First-principles data

solid solution of 50 mol% GaN in AlN, Mg-doped at a level of 10^15 cm⁻³, grown under hydrogen (10^0 bar, 1400 °C, anion share 1) and thermally annealed at 900 °C by HSE (33% exact exchange) (remark: hydrogen from H2 or its compound with the anion, whichever gives it the lower chemical potential) => acceptor level 0.685 eV
(01-12) CuPN2 surface (R-3m, #166) by DFT-r2SCAN => surface energy 1.08 J/m2
cesium copper selenide (CsCu2Se2) (I4/mmm, #139), (001) surface plane by DFT-PBE => surface energy 0.21 J/m2
BaCa2Pt3 intermetallic (Cmcm, #63) by r²SCAN+rVV10 => density 9.02 g/cm³, energy above competing phases 72 meV/atom, cohesive energy 5.01 eV/atom, states at Fermi level 0.11 per eV per atom
HO–Si(O)(O)–O–Si–Br dimers at +0.5% strain by DFT-PBE => strain and crowding energy 0.34 eV per dimer
K2CdSiO4 (P21, #4) by DFT-r2SCAN => density 3.76 g/cm³, energy above competing phases -4 meV/atom, cohesive energy 4.57 eV/atom
Y2O3 with a vacant four-coordinated site next to tin and lanthanum under Δμ(O) = −3 eV conditions by VASP (PBEsol, Makov-Payne) => depth of the first electron 2.70 eV, optical depth of the first electron 3.95 eV
La2Fe intermetallic (P42/mnm, #136), (110) surface plane, spin-unpolarized by DFT-PBE => work function 2.65 eV